TiSiAs [P4/nmm] by r2SCAN -> e-ph-limited resistivity at 300 K, minimised over current direction 16.44 micro-ohm cm, electrical resistivity anisotropy ratio (max/min) 4.66, phonon contribution to the resistivity at 77 K (Ziman formula, r2SCAN meta-GGA) 2.58 micro-ohm cm, temperature coefficient of the phonon-limited resistivity at 300 K in r2SCAN 0.39 % per K, Drude mean free time of electrons at 300 K from the r2SCAN functional 10.1 fs, ħω_p (r²SCAN) 4.66 eV
CrB-type ScSi [Cmcm] by r2SCAN -> e-ph-limited resistivity at 300 K, minimised over current direction 8.78 micro-ohm cm, electrical resistivity anisotropy ratio (max/min) 5.43, phonon contribution to the resistivity at 77 K (Ziman formula, r2SCAN meta-GGA) 1.44 micro-ohm cm, temperature coefficient of the phonon-limited resistivity at 300 K in r2SCAN 0.41 % per K, Drude mean free time of electrons at 300 K from the r2SCAN functional 17.0 fs, ħω_p (r²SCAN) 4.01 eV
CaTc₂Si₂ [I4/mmm] by PBEsol -> e-ph-limited resistivity at 300 K, minimised over current direction 52.61 micro-ohm cm, electrical resistivity anisotropy ratio (max/min) 8.84, electron-phonon resistivity at 77 K in the Ziman approximation 15.03 micro-ohm cm, relative temperature coefficient of the electron-phonon resistivity, d(ln ρ)/dT, at 300 K 0.35 % per K, τ_Drude(300 K) 3.8 fs, ħω_p (PBEsol) 4.16 eV
LiPtIn₂ [Fm-3m] by PBEsol -> e-ph-limited resistivity at 300 K, minimised over current direction 10.82 micro-ohm cm, electrical resistivity anisotropy ratio (max/min) 1.00, electron-phonon resistivity at 77 K in the Ziman approximation 2.31 micro-ohm cm, relative temperature coefficient of the electron-phonon resistivity, d(ln ρ)/dT, at 300 K 0.35 % per K, τ_Drude(300 K) 9.2 fs, ħω_p (PBEsol) 7.02 eV